[harmonic transition-state theory on RPBE//rev-vdW-DF2] reaction cyclo[C(CCH)CHCHCHCHCH]* → cyclo[C(CCH)CCHCHCHCH]* + H* on Mo(110) precovered with 10.7 O per nm², lateral cell area: 1.12 nm² (remark: the layer has a lower arrangement that the search missed; the layer rearranges into a higher form than its reference, and a lower one may exist; any barrier to entering the layer is left out): log10 of the reactive uptake coefficient at 300 °C, excluding site blocking by the layer = -0.6